Calculated properties

According to r²SCAN+rVV10, a top Si atom (originally bonded to 4 O) carrying 3 acnac (the surface has 3 H on its O atoms; acnac = 4-iminopent-2-en-2-olate) on amorphous SiO2 with a free OH coverage of 1.4 per nm² (1.45 nm² cell) (remark: a state is an ion pair, not a neutral adsorbed molecule; a state may be metastable; another Si also takes a fifth neighbour, which the equation doesn't show; crowded by its periodic images; one patch of a glass that a learned potential made; the site is in a strained three-membered ring; the surface is metastable, as it has a lower form) has a displacement of the Si atom away from the surface of 2.98 Å.
At the ωB97M-V/SMD//B3LYP-D4 level, the aqueous cleavage of the Mo-O bond of MoO2(OH)-OMoO2OH (a cluster model of MoO3) by HF2⁻ (no further explicit waters, etchant at 1 mol/L, a path on which the metal first binds the new group) (remark: this method missed its lab check; includes the metal's uptake of water; the metal may hold too few waters; with so few waters the separated reactants lie too high, so the etchant seems too reactive; forms with a further bridge, which can be much lower, were left out) shows a reactant complex (RC) electronic energy relative to infinitely separated reactants of -65.6 kJ/mol, an electronic energy ΔE of the first TS (formation of the molybdenum-fluorine bond) with the isolated reactants as zero of -57.1 kJ/mol, an electronic energy of the intermediate (bond intact, new non-water ligand on the metal) relative to separated reactants of -85.1 kJ/mol, an electronic energy of the second transition state relative to the separated reactants (Mo-F forms, Mo-O breaks and H transfer) of -62.5 kJ/mol and an electronic energy of the product complex relative to the isolated reactants of -91.8 kJ/mol.